Simulation summary

r²SCAN predicts that Co at the Σ13 (431)[-111] symmetric tilt grain boundary in fcc Cu (most stable site, one solute atom per 0.98 nm²) has a closest Co-Cu separation at the solute atom of 2.44 Å, a net atomic charge of the Co solute (Bader) of 0.25 e, a local magnetic moment of the Co solute from Hirshfeld analysis of 1.93 μ_B and a Co solute Voronoi volume of 12.9 Å^3.